Simulation summary

formula, symmetry, functional, E_form [eV/atom], experiment
Cu2Ge2Te3, R-3m, r²SCAN, 0.03, -
zinc tantalate, Imm2, r²SCANh, -2.76, -
AuCu3-type ThSn3, -, r²SCAN, -0.42, -
Y2Ir3Cu, P63/mmc, r²SCAN, -0.68, -
Zr4Ni4GaGe2As, R3m, r²SCAN, -0.82, -
Zn2SnP2Te, I-4m2, r²SCAN, -0.35, -
Tc2Se3S, P-1, r²SCAN+rVV10, -0.61, -
Sc4GaS3, I4/mmm, r²SCAN, -1.76, -
HfZrCu2, Cm, r²SCAN, -0.14, -
RbErSbF7, P-1, r²SCAN+rVV10, -3.43, -
Cd2GeSiP4, I-4, HSE06+D3, -0.19, -
strontium metaborate, P21/c, r²SCAN, -2.91, -
monocalcium silicate-walstromite, -, r²SCAN, -3.26, "formation enthalpy -3.284 eV/atom (β (wollastonite), 298 K)"
Ba5O3Se2, Immm, r²SCAN+rVV10, -2.58, -
WRe2N, P-6m2, r²SCAN, -0.18, -
AlTi14NbN16Br15Cl, P4mm, r²SCAN+rVV10, -1.54, -